With r2SCAN+rVV10, we obtain for polar orthorhombic (Pca21) HfO2 with Gd on 6.25% of the cation sites and compensating vacancies on 1.56% of the O sites ((001) film at -3% biaxial strain, one quasi-random Hf30Gd2O63 cell, single domain, axis 1 the long one and 3 along the polarization as counted from fluorite) (remark: not checked against measurements; functionals disagree widely) an effective d33 of a film clamped by its substrate, along the film normal of -1.72 pm/V.
With RPBE//r2SCAN+rVV10, we obtain for the etch step (*O)SiF3 + PF3(g) → *OPF2 + SiF4(g) (PF3 breaking the last Si-O back bond; once the site has reacted with 2 HF) on a-SiO2 surface with OH coverage of 4.1 nm⁻² (at the Si that starts bonded to F at 1.56, F at 1.57, F at 1.57 and O at 1.60 Å, whose 1.60 Å bond breaks, 1.45 nm² cell) (remark: not checked against measurements; one patch of a glass that a learned potential made; one site of one small amorphous model; the surface is metastable, as it has a lower form) a reactant adsorption energy (negative if bound) of 0.31 eV, an E(separated products) − E(separated reactants) of 0.21 eV, an energy of the separated products relative to the separated reactants for the best site found of 0.02 eV and a relative energy of the adsorbed product state (separated reactants = 0) of 0.63 eV.
Calculations on an interstitial hydrogen atom in indium phosphide (net spin 1 μB at charge 0 and 0 μB at charge -1, in a metastable form at charge 0) with HSE06 hybrid DFT (remark: one charge is never the lowest (negative U); such energies were too low in their lab check) yield a vertical emission energy for radiative electron capture at charge state 0 of 0.35 eV, a Franck-Condon photoionization energy for electron release from charge -1 of 1.25 eV, a vertical emission energy for radiative capture of a hole by the defect in charge state -1 of 0.10 eV and a vertical photoionisation energy for hole release from charge state 0 of 1.00 eV.
Calculations on a Zn atom (neighbours O at 1.87, 1.92, 2.08 and 2.44 Å; nearest metal Ga at 3.10 Å; 2.49 Å from the defect) at an O vacancy (charge +2; the missing O was bonded to 1 In, 2 Ga and 1 Zn; nearest metals Ga at 2.4 Å, Zn at 2.5 Å, In at 2.5 Å, Ga at 2.8 Å and Ga at 3.6 Å) in amorphous indium gallium zinc oxide with an atomic ratio of In:Ga:Zn = 1:2:1 with r2SCAN meta-GGA (remark: not checked against measurements; a learned potential made the glass; without the cell's charged background, about 0.2 eV higher per unit of positive charge; with the core hole its sign may differ) yield an initial-state Zn 1s core-level binding energy shift relative to the Zn average in the defect-free film of 0.75 eV and an initial-state Zn 1s core-level binding energy shift relative to the same atom in the defect-free structure of 0.87 eV.